First-principles data

With PET-OMAD-S (machine-learned potential), we obtain for NaBaHgBi in F-43m, No. 216 a bulk modulus of 26 GPa.
Calculations on ScBiSe3 in P21/m, No. 11 with hybrid DFT (HSE06) yield an energy of formation of -1.16 eV/atom.
Calculations on arsenic pentachloride in P63/mmc, No. 194 (same cell size and shape as SbCl5) with DFT (r2SCAN) yield a mean electron mass of 0.76 m_e.
With hybrid DFT (HSE06), we obtain for SrCa5Pt3Li3 in Cm (at 0.5 GPa) a calculated band gap of 0.00 eV.
Calculations on Mg2AgAlTe4 in I-42m, No. 121 with MACE-MPA-0 (machine-learned potential) yield an energy of formation of -0.64 eV/atom.
With MACE-MPA-0 (machine-learned potential), we obtain for Y3GeS2 in C2/c, No. 15 a shear modulus (Hill average) of 51.97 GPa, a Young's modulus (Hill average) of 127.1 GPa, a Poisson's ratio (Hill average) of 0.223, a longitudinal speed of sound in a polycrystal of 5.445 km/s, a transverse speed of sound in a polycrystal of 3.253 km/s and an elastic Debye temperature of 378.3 K.
With DFT (LDA), we obtain for calcium astatide in P-3m1, No. 164 ((0001) biaxial strain, ε_∥ = +3%, ε_⊥ = 0) a hole mass (harmonic mean over directions) of 0.633 m_e.
With DFT (PBEsol), we obtain for Mg2AgF5 in Cmcm, No. 63 ((001) biaxial strain, ε_∥ = +2%, ε_⊥ = 0) an energy relative to the unstrained cell of 5.214 meV/atom and a mean in-plane stress, positive in tension of 3.193 GPa.